Simulation summary

compound, symmetry, theory, average imaginary part of the interband relative permittivity (800–2500 nm)
La-Zn-Al compound La2ZnAl7, "P-4m2, tetragonal", r2SCAN, 40
ordered Hf0.5Ti0.5Sb0.5As0.5, "P63mc, hexagonal", r2SCAN, 33
Y4CTe2S, "P2/m, monoclinic", r2SCAN, 9.6
barium telluride BaTe3, "Pmm2, orthorhombic", r2SCAN+rVV10, 9.0